Calculated properties

At the PET-MAD-S 1.6+D3(BJ) (machine-learned potential) level, ZrCl4 in P2/c (-1.2% biaxial strain in the (010) plane) shows an elastic strain energy of 0.863 meV/atom and an average of the two in-plane principal stresses (tension taken as positive) of -0.416 GPa.